## Y3TiFe8 (Cm), Ni substituting for Fe (site 2 of 4), 1 in 24
PET-OMat-S (machine-learned potential) results
substitution energy E_sub: -0.53 eV

## orthorhombic In2Ga3Sb5 (F222), Ge-on-Ga substitution (site 2 of 2), on 1 of 9 sublattice sites
PBEsol results
substitution energy E_sub: 0.94 eV

## InSbTe2 (R3m), Se substituting for Te (site 1 of 2), 1 in 14
LAK results
remark: doubtful: it includes the strain energy of another functional's geometry
substitution energy E_sub: -0.39 eV

## tetragonal In4As3Sb (I-42m), Sn-on-As substitution (site 2 of 2), on 1 of 12 sublattice sites
r2SCAN results
substitution energy E_sub: 1.39 eV

## majindeite (Mg2Mo3O8), La-on-Mo substitution, on 1 of 6 sublattice sites
mBEEF results
remark: doubtful: the reference from which the result counts may be unsound
substitution energy E_sub: -0.43 eV

## monoclinic Sc3SiTe2 (C2/m), Sn-on-Si substitution, on 1 of 6 sublattice sites
r2SCAN results
substitution energy E_sub: 0.40 eV

## Be17Zr2 (R-3m), Ti substituting for Zr, 1 in 4
r²SCAN+rVV10 results
substitution energy E_sub: 0.58 eV

## zircon-type ZrSiO4, Cd-on-Si substitution, on 1 of 6 sublattice sites
r2SCAN results
substitution energy E_sub: 11.51 eV

## trigonal InAl2As2Sb (P3m1), Se-on-As substitution (site 3 of 4), on 1 of 12 sublattice sites
PET-OMat-S+D3(BJ) (machine-learned potential) results
substitution energy E_sub: 0.21 eV

## monoclinic pentavanadium octasulfide (C2/m), Te-on-S substitution (site 2 of 3), on 1 of 16 sublattice sites
MACE-MPA-0 (machine-learned potential) results
substitution energy E_sub: 1.32 eV

## Mn5Si3-type Zr5Si3 (P63/mcm), Ag-on-Zr substitution (8-fold site), on 1 of 20 sublattice sites
PBEsol results
substitution energy E_sub: 2.08 eV

## hexagonal Mn2IrN (P-6m2), Co-on-Mn substitution, on 1 of 18 sublattice sites
r²SCAN+rVV10 results
remark: doubtful: it includes the strain energy of another functional's geometry
substitution energy E_sub: 0.75 eV

## trigonal Co2AlSi2 (P-3m1), Sb-on-Co substitution, on 1 of 12 sublattice sites
r²SCAN+rVV10 results
substitution energy E_sub: 5.13 eV

## monoclinic HfSnS2Se2 (C2/m), Br-on-S substitution (next to 3 Sn), on 1 of 8 sublattice sites
MACE-MPA-0+D3(BJ) (machine-learned potential) results
substitution energy E_sub: -0.44 eV

## monoclinic GaTe (C2/m), Cl substituting for Te (site 3 of 3), 1 in 18
MACE-MPA-0+D3(BJ) (machine-learned potential) results
substitution energy E_sub: -0.62 eV

## MgV2O6 (C2/m), As substituting for O (2-fold site), 1 in 36
PBEsol results
remark: doubtful: this method may have relaxed the cell to another structure than the given one
substitution energy E_sub: 5.80 eV

## hcp silver, Pd at a substitutional site, on 1 of 36 sublattice sites
r²SCAN+SOC results
remark: doubtful
substitution energy E_sub: -0.22 eV

## hexagonal LaZnIn (P63mc), Sn-on-In substitution, on 1 of 8 sublattice sites
MACE-MPA-0 (machine-learned potential) results
substitution energy E_sub: -0.46 eV

## monoclinic Hf2SnGeO8 (Pm), Cl-on-O substitution (site 5 of 8), on 1 of 16 sublattice sites
r2SCAN results
remark: doubtful
substitution energy E_sub: 4.52 eV

## hexagonal trivanadium tetrasulfide (P63/m), Mn-on-vanadium substitution, on 1 of 12 sublattice sites
PET-OMat-S (machine-learned potential) results
remark: doubtful: it relaxed to a cell whose proportions differ from the given one's by over 8%
substitution energy E_sub: 1.03 eV

## rhombohedral K5AuBi2 (R-3m), Na-on-K substitution (next to 6 Bi and 8 K), on 1 of 20 sublattice sites
PBEsol results
substitution energy E_sub: 0.31 eV

## tetragonal MgCdGe2P4 (I-4), Ag-on-Cd substitution, on 1 of 5 sublattice sites
HSE06 results
remark: doubtful: it includes the strain energy of another functional's geometry
substitution energy E_sub: 1.43 eV

## rhombohedral In7Te10 (R32), Fe-on-In substitution (site 1 of 3), on 1 of 14 sublattice sites
r²SCAN+rVV10 results
substitution energy E_sub: 1.83 eV

## rhombohedral Ca2Rh3Al (R-3m), Zn-on-Al substitution, on 1 of 4 sublattice sites
MACE-MPA-0 (machine-learned potential) results
substitution energy E_sub: 0.89 eV